| formula | symmetry | method | remark | formation energy [eV/atom] | lab value |
|---|---|---|---|---|---|
| titanium vanadium germanide TiVGe | P4/nmm | r2SCAN | - | -0.64 | - |
| In3PAs2 | Pm | r2SCAN | - | -0.38 | - |
| titanium oxide TiO2 | P63/mmc | LDA | doubtful: it includes the strain energy of another functional's geometry | -3.25 | TiO2 (phase not stated): formation enthalpy = -940 kJ/mol (298 K) |
| Mo3MnAl2C2 | P3m1 | HSE06 | doubtful: it includes the strain energy of another functional's geometry | -0.09 | - |
| Ni2AsPO8 | Imm2 | r2SCAN | - | -1.39 | - |
| SrPdNiZn | R3m | N12 | doubtful: it includes the strain energy of another functional's geometry | -0.28 | - |
| CuAl2O4 spinel | - | r²SCAN+D3(BJ) | doubtful: it includes the strain energy of another functional's geometry | -2.58 | formation enthalpy = -2.6984 eV/atom (298 K) |
| Ta2NbMo3Co15Pt3 | P1 | PET-OMat-S (machine-learned potential) | - | -0.20 | - |
| Cu3Sc2AlSiSe8 | P-4 | AM05 | doubtful: it includes the strain energy of another functional's geometry | -0.72 | - |
| Fe-Co-Ni compound FeCoNi3 | I4mm | LDA | doubtful: it includes the strain energy of another functional's geometry | 0.04 | - |
| barium lead magnesium fluoride BaPbMgF6 | Cmcm | PBEsol | - | -3.26 | - |
| Ni-Cu-Al-In compound Ni2Cu2Al2In | Amm2 | r2SCAN | - | -0.24 | - |